Calculated properties

At the RPBE//r2SCAN+rVV10 level, the reaction O-SiMe3* + HfCl4 → O-HfCl3* + SiMe3Cl (inhibitor's displacement; following O-H* + SiMe3(NMe2) → O-SiMe3* + HNMe2; the grafted Si is bonded to one O of the surface) on α-cristobalite SiO2(101) with 4.9 single silanols per nm² (1.63 nm² cell) (remark: not checked against measurements) shows an activation barrier (from the adsorbed state) of 2.63 eV, a transition-state energy (relative to the separated reactants) of 2.78 eV, a reverse barrier (from the adsorbed products) of 1.98 eV and an overall barrier (largest rise from any state to a later one, desorption included) of 2.78 eV.
At the PBEsol on HSE06 geometries level, the Va_{Si}-F_{i} associate in Si (charge -1, spin 1, about C3v symmetry, nucleus: Si with 4 Si at 2.35 to 2.36 Å, 3.89 Å from the atom with the most spin, mean of 3 alike) (remark: the isotropic part lacks core polarization) shows an isotropic ²⁹Si hyperfine coupling a of -10.3 MHz and an axial ²⁹Si hyperfine coupling b (A∥ = a + 2b) of -1.38 MHz.
According to RPBE on r2SCAN geometries, an extra Mo atom in amorphous W64B20N16 (relaxed from the largest voids, mean over sites) (remark: not checked against measurements; a learned potential made the glass) has a solution energy (against bulk Mo) of 0.57 eV.
At the r2SCAN+rVV10//rev-vdW-DF2 level, TiF adsorbed on the (110) facet of Al3Ti with Al as the terminating layer (remark: the same calculation in rev-vdW-DF2 missed its lab check) shows a formation energy (against Ti(s), HF(g) and H2(g)) of -1.92 eV.